Calculated properties

orthorhombic Si2CN4 in Aea2, C-site Al (Al_{C})
functional: r²SCAN
nearest-neighbour Al–N distance, charge state +3: 1.93 Å
off-center displacement of Al (charge state +3): 2.87 Å
nearest-neighbour Al–N distance, charge state +1: 1.74 Å
off-center displacement of Al (charge state +1): 0.99 Å
nearest-neighbour Al–N distance, charge state 0: 1.72 Å
off-center displacement of Al (charge state 0): 0.97 Å